Computed values

1. clean (100) facet of Cu, RuO4 adsorbed, lateral cell area: 1.01 nm²: r2SCAN+rVV10 change in surface dipole moment per simulation cell upon adsorption (positive when its positive end faces outward) -0.37 e Å, Δφ on adsorption 0.60 eV, adsorption-energy ZPE correction -0.05 eV, ΔS_ads (harmonic, 250 °C, 1 bar) -154 J/(mol K)
2. clean (0001) facet of Co, tetrakis(ethylmethylamido)hafnium adsorbed, lateral cell area: 1.47 nm²: r2SCAN+rVV10 change in surface dipole moment per simulation cell upon adsorption (positive when its positive end faces outward) 1.26 e Å, Δφ on adsorption -1.54 eV, adsorption-energy ZPE correction 0.07 eV, ΔS_ads (harmonic, 250 °C, 1 bar) -301 J/(mol K)
3. a-HfO2 with 6.7 F/nm², tricarbonyl(trimethylenemethane)ruthenium adsorbed, lateral cell area: 1.19 nm²: r2SCAN+rVV10 (remark: one patch of a glass that a learned potential made; the slab has a lower form) change in surface dipole moment per simulation cell upon adsorption (positive when its positive end faces outward) 0.36 e Å, adsorption-energy ZPE correction 0.03 eV, ΔS_ads (harmonic, 250 °C, 1 bar) -186 J/(mol K)
4. a-Al2O3 with 7.2 F/nm², tetrakis(ethylmethylamido)hafnium adsorbed, lateral cell area: 2.22 nm²: r2SCAN+rVV10 (remark: includes a rearrangement of the surface; one patch of a glass that a learned potential made; the slab has a lower form) change in surface dipole moment per simulation cell upon adsorption (positive when its positive end faces outward) 1.30 e Å, adsorption-energy ZPE correction 0.26 eV, ΔS_ads (harmonic, 250 °C, 1 bar) -315 J/(mol K)
5. TiN(111), with a full layer of O in the places of the next N, and H on one O in three, carrying the product of O-H* + Ru(tmm)(CO)3 → O-Ru(CO)3(tmm·H)*, H2 adsorbed, 0.93 nm² cell: r2SCAN+rVV10 (remark: the precursor's own reaction is doubtful; the reference surface relaxed to a lower form) change in surface dipole moment per simulation cell upon adsorption (positive when its positive end faces outward) 0.00 e Å, Δφ on adsorption 0.01 eV, adsorption-energy ZPE correction 0.07 eV, ΔS_ads (harmonic, 250 °C, 1 bar) -82 J/(mol K)
6. a-WO3 surface (4.1 OH nm⁻²) representing the native oxide of tungsten, H2 adsorbed on a full inhibitor layer of ethanol (bound by EtOH + OH* → C2H5O* + H2O; 3.4 per nm²), lateral cell area: 1.46 nm²: r2SCAN+rVV10 (remark: one patch of a glass that a learned potential made) change in surface dipole moment per simulation cell upon adsorption (positive when its positive end faces outward) -0.01 e Å, adsorption-energy ZPE correction 0.05 eV, ΔS_ads (harmonic, 250 °C, 1 bar) -71 J/(mol K)
7. clean (10-10) facet of Ru, tetrakis(dimethylamido)hafnium adsorbed, lateral cell area: 0.92 nm²: r2SCAN+rVV10 (remark: crowded by its periodic images; its electronic state is in doubt; r2SCAN+rVV10's magnetism here may be an artefact) change in surface dipole moment per simulation cell upon adsorption (positive when its positive end faces outward) 0.82 e Å, Δφ on adsorption -1.61 eV, adsorption-energy ZPE correction 0.07 eV, ΔS_ads (harmonic, 250 °C, 1 bar) -302 J/(mol K)
8. Si0.5Ge0.5(100)-(2×1), with one H on each dimer atom, MoOCl4 adsorbed, 1.22 nm² cell: r2SCAN+rVV10 (remark: an electron probably moves on adsorption; one random arrangement of the alloy) change in surface dipole moment per simulation cell upon adsorption (positive when its positive end faces outward) -0.84 e Å, adsorption-energy ZPE correction 0.00 eV, ΔS_ads (harmonic, 250 °C, 1 bar) -165 J/(mol K)
9. methylated amorphous SiO2 (a model of SiOCH), with 2.8 Si-CH3 and 1.4 OH per nm², (1,3-cyclohexadiene)(methylcyclopentadienyl)iridium adsorbed, 1.45 nm² cell: r2SCAN+rVV10 (remark: one patch of a glass that a learned potential made; the slab may have a lower form) change in surface dipole moment per simulation cell upon adsorption (positive when its positive end faces outward) 0.17 e Å, adsorption-energy ZPE correction 0.03 eV, ΔS_ads (harmonic, 250 °C, 1 bar) -189 J/(mol K)
10. O-MoH(C5H5)2*-modified a-Ta2O5 (4.7 OH per square nanometre), the chemisorbed product of O-H* + MoCp2H2 → O-MoH(C5H5)2* + H2, H2 adsorbed, lateral cell area: 1.27 nm²: r2SCAN+rVV10 (remark: one patch of a glass that a learned potential made; the precursor's own reaction is doubtful; the slab has a lower form) change in surface dipole moment per simulation cell upon adsorption (positive when its positive end faces outward) -0.15 e Å, adsorption-energy ZPE correction 0.06 eV, ΔS_ads (harmonic, 250 °C, 1 bar) -74 J/(mol K)
11. amorphous Si3N4 with 4.3×10¹⁴ cm⁻² NH2 and 4.3×10¹⁴ cm⁻² NH, H2 adsorbed on a full inhibitor layer of butyltrihydroxysilane (bound by Si(nBu)(OH)3 + NH2* → SiC4H11O3* + NH3; 3.4 per nm²), lateral cell area: 1.16 nm²: r2SCAN+rVV10 (remark: one patch of a glass that a learned potential made; the slab has a lower form) change in surface dipole moment per simulation cell upon adsorption (positive when its positive end faces outward) 0.02 e Å, adsorption-energy ZPE correction 0.07 eV, ΔS_ads (harmonic, 250 °C, 1 bar) -85 J/(mol K)
12. clean (110) facet of W, H2 adsorbed on a full inhibitor layer of N,N-dimethylaniline (bound by PhNMe2 → C8H10N* + ½ H2; 2.0 per nm²), lateral cell area: 1.48 nm²: r2SCAN+rVV10 change in surface dipole moment per simulation cell upon adsorption (positive when its positive end faces outward) 0.01 e Å, Δφ on adsorption -0.01 eV, adsorption-energy ZPE correction 0.05 eV, ΔS_ads (harmonic, 250 °C, 1 bar) -72 J/(mol K)